Relaxed structures from a DFT study of one Hf atom on free-standing monolayer 1T-TiS2 with one S vacancy in the upper face

They can include metastable forms and reference structures, such as a clean host or a free molecule. Learned potentials proposed many of the starting structures, and made any amorphous part.

A slab (HfS31Ti16, net moment 2 μB), relaxed in r2SCAN+rVV10:
48
Lattice="13.645 0 0 -6.8225 11.8169 0 0 0 17" pbc="T T F"
S -0.059 2.029 6.537
S 7.01 2.025 6.478
S 8.564 4.922 6.518
S -3.345 7.721 6.48
S 10.3 1.984 6.592
S -1.664 4.895 6.593
S 1.798 4.914 6.643
S 5.203 4.95 6.558
S 6.863 7.821 6.556
S 0.08 7.861 6.609
S 3.469 7.869 6.603
S 1.781 10.808 6.607
S 5.194 10.794 6.643
S 3.434 1.905 6.746
S -5.028 10.882 6.75
S -1.705 10.856 6.651
Ti 1.5 1.13 7.84
Ti 5.471 1.126 7.795
Ti -3.335 9.505 7.796
Ti 11.852 0.904 7.954
Ti 8.687 0.967 8.03
Ti 3.648 4.018 7.978
Ti 6.919 4.014 8.041
Ti 10.126 4.029 7.97
Ti 0.049 4.09 7.957
Ti -1.586 6.8 8.033
Ti 8.534 6.807 8.041
Ti 1.783 6.928 8.025
Ti 6.894 9.631 7.977
Ti 0.041 9.849 7.99
Ti 3.442 9.798 8.023
Ti 5.163 6.889 8.052
S 6.829 0.03 9.371
S 5.218 2.886 9.388
S 8.589 2.954 9.43
S -3.359 5.893 9.432
S -4.987 8.846 9.388
S -1.706 8.878 9.372
S 1.737 8.87 9.445
S 1.903 2.951 9.528
S 11.896 3.004 9.527
S 0.091 5.918 9.481
S 3.49 5.895 9.451
S 6.862 5.908 9.481
S 5.189 8.836 9.45
S -6.7 11.684 9.526
S 3.469 11.771 9.478
Hf 0.053 1.961 10.522

A slab (HfS31Ti16), relaxed in r2SCAN+rVV10:
48
Lattice="13.645 0 0 -6.8225 11.8169 0 0 0 17" pbc="T T F"
S -0.023 2.48 6.295
S 4.019 2.234 6.942
S 1.933 5.12 7.089
S -1.881 5.054 7.174
S 9.957 1.942 7.41
S 8.484 4.997 7.419
S 5.283 5.068 7.411
S -0.038 7.981 7.378
S 6.917 2.062 7.453
S 6.798 7.823 7.497
S -3.477 7.976 7.509
S 3.468 8.018 7.534
S 1.663 10.819 7.626
S -5.359 10.892 7.59
S -1.874 10.913 7.564
S 5.13 11.078 7.98
Hf 0.019 1.133 8.145
Ti 0.087 4.113 8.1
Ti 2.867 0.788 8.24
Ti 3.524 3.901 8.536
Ti 10.141 4.038 8.69
Ti -1.667 6.864 8.73
Ti 1.679 6.902 8.679
Ti 6.837 3.986 8.942
Ti 6.789 9.508 8.924
Ti -0.058 9.874 8.92
Ti 5.393 1.086 8.958
Ti 5.016 6.821 8.998
Ti 8.577 6.837 8.977
Ti 8.234 1.004 9.062
Ti -3.342 9.715 9.105
Ti 10.991 1.016 9.157
Ti 3.219 9.79 9.154
S 1.696 2.542 9.382
S -1.331 2.747 9.746
S 0.039 5.705 9.95
S 5.062 3.06 10.23
S -3.297 5.822 10.24
S 3.302 5.786 10.16
S 3.49 0.04 10.304
S 8.626 3.019 10.314
S -1.711 8.719 10.346
S 1.553 8.714 10.343
S 6.825 5.908 10.369
S 5.1 8.818 10.406
S 8.466 8.89 10.408
S -0.093 11.691 10.476
S 3.037 11.66 10.705

A slab (HfS31Ti16, net moment 2 μB), relaxed in r2SCAN+rVV10:
48
Lattice="13.645 0 0 -6.8225 11.8169 0 0 0 17" pbc="T T F"
S 0.612 2.556 6.109
S 3.766 2.193 6.632
S 6.777 2.035 6.783
S -1.643 4.988 6.768
S 2.015 5.234 6.833
S 10.166 1.795 6.882
S 8.552 4.98 6.889
S 5.306 5.09 6.982
S -3.41 7.923 6.997
S 0.103 7.882 7.037
S -1.703 10.712 6.976
S 6.795 7.902 7.115
S -6.006 11.306 7.12
Hf 12.545 1.275 7.153
S 1.817 10.617 7.276
S 3.509 8.03 7.383
Ti 2.075 1.369 7.828
Ti 0.324 4.172 7.953
S 4.813 11.04 8.029
Ti 10.262 4.05 8.103
Ti 8.128 0.861 8.152
Ti 5.093 0.944 8.253
Ti 3.666 4.068 8.329
Ti -1.634 6.81 8.31
Ti 6.87 3.946 8.362
Ti 1.808 6.92 8.533
Ti 8.595 6.854 8.466
Ti -3.224 9.714 8.497
Ti 0.004 9.756 8.495
Ti 6.721 9.562 8.609
Ti 5.135 6.822 8.664
Ti 3.285 9.751 9.233
S -1.246 2.547 9.252
Ti 10.566 1.119 9.359
S 1.797 2.97 9.445
S 3.215 0.092 9.458
S 8.791 2.71 9.647
S 5.198 2.919 9.725
S -3.286 5.728 9.741
S 0.019 5.739 9.697
S 6.701 0.016 9.777
S -5.092 8.94 9.848
S 6.991 5.771 9.901
S -1.756 8.754 9.887
S 3.426 5.809 9.959
S 1.417 8.686 10.147
S 5.216 8.703 10.233
S 3.166 11.399 10.891

A slab (HfS31Ti16, net moment 2 μB), relaxed in r2SCAN+rVV10:
48
Lattice="13.645 0 0 -6.8225 11.8169 0 0 0 17" pbc="T T F"
S 0.317 2.291 6.647
S 3.504 2.032 6.926
S -3.493 7.851 6.925
S -1.758 10.84 6.927
S 8.532 4.845 7.037
S -1.691 4.882 6.963
S 1.835 4.988 7.004
S 0.015 7.864 6.952
S -5.51 10.822 6.961
Hf 12.789 0.38 7.097
S 6.894 1.906 7.084
S 5.205 4.93 7.114
S 6.747 7.893 7.149
S 3.46 7.983 7.239
S 1.797 10.701 7.221
S 10.552 1.537 7.283
Ti 1.879 1.141 8.3
Ti -1.728 6.956 8.291
Ti -3.46 9.825 8.303
Ti 5.075 0.979 8.417
Ti 0.082 4.128 8.407
Ti 1.677 6.831 8.427
Ti 8.553 6.788 8.417
Ti -0.213 9.782 8.368
Ti 6.909 3.861 8.527
Ti 3.512 3.987 8.481
Ti 10.311 4.124 8.463
Ti 8.293 0.764 8.583
Ti 5.12 6.807 8.622
Ti 6.933 9.557 8.736
Ti 3.068 9.606 8.918
S 13.275 0.141 9.442
Ti 11.199 1.355 9.504
S -3.513 11.783 9.733
S 8.725 2.822 9.836
S 1.681 2.929 9.775
S -0.041 5.991 9.821
S -1.836 8.835 9.787
S 5.14 2.905 9.881
S 6.894 5.822 9.933
S 3.377 5.855 9.947
S -3.38 5.972 9.854
S -5.007 8.786 9.937
S -0.188 11.706 9.916
S 1.414 8.69 10.048
S 5.104 8.873 10.01
S -1.596 3.355 10.092
S 3.033 11.541 10.353

A slab (HfS31Ti16, net moment 2 μB), relaxed in r2SCAN+rVV10:
48
Lattice="13.645 0 0 -6.8225 11.8169 0 0 0 17" pbc="T T F"
S 4.68 10.945 6.646
S 10.135 2.016 6.926
S -1.688 4.877 6.924
S 1.765 4.872 6.923
S 0.207 1.632 6.963
S 5.186 4.967 7.037
S 0.002 7.903 6.95
S 3.435 7.915 6.959
S 1.583 10.909 6.999
S 3.432 1.899 7.149
S 6.777 2.044 7.113
S 8.548 5.019 7.079
Hf 6.92 10.883 7.099
S -3.348 8.023 7.217
S -1.82 10.825 7.234
S 7.036 8.369 7.286
Ti 11.723 1.063 8.298
Ti 0.038 3.93 8.303
Ti 1.659 6.857 8.285
Ti 10.259 3.913 8.414
Ti 3.486 4.019 8.413
Ti -1.553 6.75 8.372
Ti 3.208 9.831 8.405
Ti 0.062 9.863 8.428
Ti 8.442 1.053 8.479
Ti 6.847 4.042 8.527
Ti 4.918 6.873 8.454
Ti 5.186 1.029 8.619
Ti 8.828 6.8 8.581
Ti 1.9 1.233 8.74
Ti -3.038 9.669 8.915
S 6.886 11.423 9.442
Ti 6.871 9.015 9.51
S -1.628 2.886 9.734
S 0.087 5.82 9.786
S 3.341 5.912 9.847
S 6.836 6.15 9.836
S 1.65 8.794 9.816
S 3.447 11.811 9.774
S 6.882 0.004 9.946
S 8.559 2.999 9.885
S 1.716 3.096 9.936
S 5.154 3.063 9.931
S -3.231 5.805 9.915
S -1.417 8.702 10.049
S -3.416 11.804 10.008
S 4.708 8.763 10.087
S -4.687 8.678 10.354

A slab (HfS31Ti16), relaxed in r2SCAN+rVV10:
48
Lattice="13.645 0 0 -6.8225 11.8169 0 0 0 17" pbc="T T F"
S 0.04 2.489 6.269
S 9.632 2.239 6.905
S -1.931 5.12 7.072
S 1.873 5.055 7.144
S 0.036 7.978 7.35
S 3.654 1.915 7.421
S 6.722 2.057 7.414
S 5.162 4.995 7.39
S 8.358 5.068 7.398
S 6.858 7.829 7.495
S -3.464 8.018 7.538
S 3.48 7.974 7.486
S 1.895 10.911 7.527
S -1.669 10.811 7.603
S 5.396 10.897 7.558
S -5.109 11.109 8.05
Hf 0.005 1.138 8.122
Ti -0.091 4.111 8.073
Ti 10.774 0.763 8.187
Ti 10.117 3.885 8.509
Ti 3.498 4.043 8.655
Ti -1.681 6.914 8.668
Ti 1.664 6.867 8.7
Ti 8.254 1.074 8.908
Ti 6.807 3.982 8.912
Ti 6.861 9.507 8.932
Ti 0.072 9.864 8.906
Ti 5.427 0.981 9.024
Ti 5.06 6.838 8.951
Ti 8.633 6.823 9.003
Ti 3.321 9.714 9.086
Ti 2.678 1.055 9.239
Ti -3.183 9.815 9.154
S 11.944 2.518 9.339
S 1.305 2.774 9.729
S -0.04 5.709 9.919
S -3.302 5.77 10.139
S 8.577 3.043 10.197
S 3.293 5.813 10.216
S 10.165 0.04 10.265
S 4.985 2.987 10.279
S 6.807 5.883 10.348
S -1.544 8.691 10.338
S 1.712 8.702 10.335
S 8.544 8.803 10.406
S 5.17 8.875 10.387
S 0.108 11.689 10.45
S -2.995 11.633 10.731

A slab (HfS31Ti16, net moment 2 μB), relaxed in r2SCAN+rVV10:
48
Lattice="13.645 0 0 -6.8225 11.8169 0 0 0 17" pbc="T T F"
S -0.776 2.567 6.325
S 3.191 2.084 6.354
S 1.525 5.095 6.87
S 5.128 4.923 7.027
Hf 1.003 1.163 7.059
S 9.769 2.142 7.074
S -2.047 5.207 7.172
S 6.881 7.831 7.215
S 3.377 7.977 7.161
S 5.797 11.234 7.192
S 8.341 4.996 7.303
S -0.164 8.024 7.381
S 1.64 10.78 7.416
S 6.65 1.765 7.63
S -3.436 8.026 7.595
S -4.795 10.84 7.705
S -1.695 11.037 7.908
Ti 11.54 1.314 8.143
Ti 3.278 4.035 8.088
Ti -0.297 4.083 8.171
Ti 3.427 0.957 8.459
Ti 1.599 6.836 8.476
Ti 5.025 6.839 8.564
Ti 6.901 9.583 8.592
Ti 6.736 3.919 8.677
Ti 10.011 4.068 8.71
Ti 3.259 9.704 8.749
Ti 8.611 0.936 8.816
Ti -1.778 6.93 8.838
Ti 8.515 6.84 8.861
Ti 0.052 9.794 8.988
S 1.4 2.33 9.139
Ti -3.305 9.796 9.361
Ti 5.701 0.827 9.645
S 11.923 2.955 9.739
S 4.619 2.916 9.786
S 3.261 5.727 9.784
S 10.576 0.027 9.85
S 0.025 5.705 9.903
S 5.156 8.884 9.96
S 6.605 5.84 10.104
S 8.396 2.993 10.167
S 1.831 8.648 10.164
S 10.178 5.869 10.259
S 8.373 8.85 10.318
S -1.549 8.697 10.471
S 0.569 11.542 10.644
S -3.153 11.762 10.675
